First-principles data

crystal, case, theory, remark, "TS energy shift, covered minus clean surface, gas-referenced [eV]"
reaction Ru(CH2CHCH2)2(cod)* → Ru(CH2CHCH2)(cod)* + CH2CHCH2* on Ru(0001) precovered with 7.5 O per nm², "1.59 nm² cell, cod: 1,5-cyclooctadiene", r2SCAN+rVV10//rev-vdW-DF2, the same calculation in rev-vdW-DF2 missed its lab check on clean surfaces' barriers; the saddle is mainly another motion than the bond's breaking; the clean surface's value is doubtful, 0.94
the reaction HCOOH* → HCOO* + H* on Ir(211) precovered with 1.6 (MeCp) per nm², 1.82 nm² cell, r2SCAN+rVV10//rev-vdW-DF2, the same calculation in rev-vdW-DF2 missed its lab check on clean surfaces' barriers; the clean surface's cell may differ in width, -0.06
the reaction Rh(EtCp)(cod)* → Rh(cyclo[C(CHCH3)CHCHCHCH])(cod)* + H* on Rh(111) precovered with 7.6 O per nm², "1.57 nm² cell, cod: 1,5-cyclooctadiene", r2SCAN+rVV10//rev-vdW-DF2, "the same calculation in rev-vdW-DF2 missed its lab check on clean surfaces' barriers; the layer has a lower arrangement that the search missed; the layer rearranges into a higher form than its reference, and a lower one may exist; the search may have missed a lower arrangement of the layer; the slab's lower magnetic state isn't used; it binds differently on the clean surface", 0.56
silicon-assisted abstraction MoOCl3* + Si* → MoOCl2* + SiCl* on Mo(110) precovered with 10.7 Si per nm², surface cell area 1.12 nm², rev-vdW-DF2, this method missed its lab check on clean surfaces' barriers; the surface itself rearranges, 2.42